Computed values

Calculations on CaCu9Ge4 (I4/mcm) with r2SCAN meta-GGA yield a formation energy of -0.2 eV/atom.
With r2SCAN+rVV10, we obtain for MgH2P2O6·4H2O (#2) a gap slope with pressure of 70.3 meV/GPa, a computed gap slope with log volume of -2.47 eV and a hydrostatic bulk modulus of 35.1 GPa.
With r2SCAN meta-GGA, we obtain for MoNi9Sn2 (#123) an electrons per atom (filled shells, Mo 4d) of 5.4, a band centre from the Fermi level (filled shells, Mo 4d) of -3.80 eV, an electrons per atom (filled shells, Ni 3d) of 8.9, a band centre from the Fermi level (filled shells, Ni 3d) of -2.23 eV, an electrons per atom (filled shells, Sn 5s) of 1.4 and a band centre from the Fermi level (filled shells, Sn 5s) of -8.91 eV.
Calculations on Sb2O5 (antimony pentoxide) (#15) with r2SCAN meta-GGA yield a mean electron effective mass of 0.26 m_e.
Calculations on C18H10Br2N2O4 (#14) with r2SCAN+rVV10 shifted to the HSE06 gap yield a refractive index at 589 nm (along b) of 1.99, a refractive index at 589 nm (at 30° from a) of 2.23 and a refractive index at 589 nm (at 53° from c) of 2.55.
With r2SCAN+rVV10, we obtain for C3H6K2N10O4 (#2) an electrons per atom (filled shells, K 3p) of 6.0, a band centre from the valence band top (filled shells, K 3p) of -11.83 eV, an electrons per atom (filled shells, C 2p) of 2.2, a band centre from the valence band top (filled shells, C 2p) of -6.14 eV, an electrons per atom (filled shells, O 2p) of 5.0 and a band centre from the valence band top (filled shells, O 2p) of -4.00 eV.
With HSE06 hybrid DFT, we obtain for C14 ZrFe2 (P63/mmc) a computed band gap of 0.0 eV.
With r2SCAN+rVV10, we obtain for KSr2AcTe4 (#10) an energy above hull of 34 meV/atom, a cohesive energy of 4.20 eV/atom, a density of 5.16 g/cm³ and a formation energy with spin-orbit coupling of -1.859 eV/atom.
With r2SCAN meta-GGA, we obtain for Sr2CaGe2 (#127) a net magnetic moment of 0.1 μB/atom.
Calculations on Y5BiSb4 (#166) with r2SCAN+rVV10 yield a plasma frequency of 2.21 eV, a rms Fermi velocity of 6.92 ×10⁵ m/s, a resistivity times mean free path of 71.6 ×10⁻¹⁶ Ω m², a lowest plasma frequency of 2.13 eV, a highest plasma frequency of 2.25 eV and a resistivity times mean free path along best axis of 69.4 ×10⁻¹⁶ Ω m².
With r2SCAN meta-GGA, we obtain for glaserite-type K3HoV2O8 an electrons per atom (filled shells, O 2p) of 4.9 and a band centre from the valence band top (filled shells, O 2p) of -1.68 eV.
With r2SCAN meta-GGA, we obtain for BaZn2GaAl (#107) an electrons per atom (filled shells, Ba 5p) of 6.0, a band centre from the Fermi level (filled shells, Ba 5p) of -13.22 eV, an electrons per atom (filled shells, Zn 3d) of 10, a band centre from the Fermi level (filled shells, Zn 3d) of -7.26 eV, an electrons per atom (filled shells, Ga 4s) of 1.5 and a band centre from the Fermi level (filled shells, Ga 4s) of -6.07 eV.